First-principles data

compound & symmetry & case & method & remark & substitution energy [eV] \\
\hline
ordered CuIn$_{0.25}$Ga$_{0.75}$O$_{2}$ & P2/m, No. 10 & aluminum on the gallium site (Al$_{\mathrm{Ga}}$) (site 1 of 3), 1 out of 6 & DFT (PBEsol) & - & -2.7 \\
Hf3Se4Te2 & P-3m1 & As substituting for Te, 1 in 8 & PET-OMat-S (machine-learned potential) & doubtful: it includes the strain energy of another functional's geometry & 0.8 \\
SiO2 & P6322 & F substituting for O (site 2 of 2), 1 in 24 & DFT (PBE) & - & 3.7 \\
MgSiO$_{3}$ ilmenite & - & bismuth on the magnesium site (Bi$_{\mathrm{Mg}}$), 1 out of 8 & MACE-MPA-0 (machine-learned potential) & - & 6.9 \\
ordered SnS$_{1.5}$Se$_{0.5}$ & Imm2, No. 44 & chlorine on the selenium site (Cl$_{\mathrm{Se}}$), 1 out of 4 & DFT (PBEsol) & - & -0.7 \\
ordered GeS$_{0.5}$Se$_{0.5}$ & Pmn2$_{1}$, No. 31 & tin on the germanium site (Sn$_{\mathrm{Ge}}$) (next to 3 S), 1 out of 16 & r2SCAN meta-GGA & doubtful: it includes the strain energy of another functional's geometry & -0.5 \\
ordered Hf$_{0.25}$Ti$_{0.75}$Si$_{2}$ & C222, No. 21 & zirconium on the titanium site (Zr$_{\mathrm{Ti}}$) (site 2 of 2), 1 out of 6 & DFT (PBE) & doubtful: it includes the strain energy of another functional's geometry & 0.0 \\
RuNiAl2 & Fm-3m & Pt substituting for Ni, 1 in 8 & SevenNet-0 (machine-learned potential) & - & -0.8 \\
ordered Cd$_{0.5}$Zn$_{0.5}$S$_{0.5}$Se$_{0.5}$ & P3m1, No. 156 & aluminum on the cadmium site (Al$_{\mathrm{Cd}}$) (next to 1 S and 3 Se), 1 out of 8 & DFT (PBE) & - & 0.0 \\
CsKHCl & P4mm, No. 99 & sulfur on the chlorine site (S$_{\mathrm{Cl}}$), 1 out of 8 & PET-OMat-S (machine-learned potential) & - & 2.5 \\
TiNbAl$_{6}$ & C2/m, No. 12 & gallium on the aluminum site (Ga$_{\mathrm{Al}}$) (next to 8 Al, 1 Nb and 3 Ti), 1 out of 18 & PET-OMat-S (machine-learned potential) & - & 0.1 \\
ilmenite-type ZnSnO$_{3}$ & R$\bar{3}$, No. 148 & antimony on the tin site (Sb$_{\mathrm{Sn}}$), 1 out of 8 & PBE+D3(BJ) & doubtful: it includes the strain energy of another functional's geometry & 1.7 \\
W$_{3}$Ge$_{2}$Si$_{4}$ & C2/m, No. 12 & antimony on the silicon site (Sb$_{\mathrm{Si}}$) (next to 2 Ge, 3 Si and 5 W), 1 out of 12 & DFT (PBE) & - & 2.3 \\
ordered HfSe$_{0.5}$Te$_{1.5}$ & P3m1, No. 156 & chlorine on the selenium site (Cl$_{\mathrm{Se}}$), 1 out of 4 & PET-OMat-S (machine-learned potential) & doubtful: it includes the strain energy of another functional's geometry & -0.7 \\
ordered Ge$_{0.8}$Si$_{0.2}$ & C2/m, No. 12 & aluminum on the germanium site (Al$_{\mathrm{Ge}}$) (site 2 of 4), 1 out of 24 & r2SCAN meta-GGA & doubtful: it includes the strain energy of another functional's geometry & 0.2 \\
Cd2SeTe & R3m & Sb substituting for Cd (next to 3 Se and 1 Te), 1 in 14 & PBE+D4 & doubtful: it includes the strain energy of another functional's geometry & 2.2 \\